DFT results

Zr2Ni6Zn (space group P-3m1) by r2SCAN → closest Ni–Zn contact distance 2.35 Å, closest Zr–Ni contact distance 2.68 Å